Computed values

With r2SCAN, we obtain for Cs2PtC2H2 (C2/m) a formation energy from the elements of -0.21 eV/atom. Calculations on ordered W0.75Mo0.25Se2 (P-6m2) with r²SCAN+D4 yield a formation energy from the elements of -0.65 eV/atom. With r2SCAN, we obtain for NaY(PO4)F (C2/m) a formation energy from the elements of -3.21 eV/atom. With r²SCAN+rVV10, we obtain for nickel tin telluride (Ni2SnTe2) (P63/mmc) a formation energy from the elements of -0.29 eV/atom. With r2SCAN, we obtain for Hf4SiN3 (P63/mmc) a formation energy from the elements of -1.53 eV/atom. Calculations on silver gallium telluride (AgGaTe2) (I-42d) (no spin) with r²SCAN+rVV10 yield a formation energy from the elements of -0.30 eV/atom. Experimentally, AgGaTe2 (I-42d) has a formation enthalpy of -119.6 kJ/mol (298 K, EMF). With r2SCAN, we obtain for yttrium scandium nitride (Y2ScN3) (Immm) a formation energy from the elements of -1.98 eV/atom. Calculations on manganese titanium vanadium oxide (MnTi3V8O28) (R-3) with r2SCAN yield a formation energy from the elements of -2.64 eV/atom.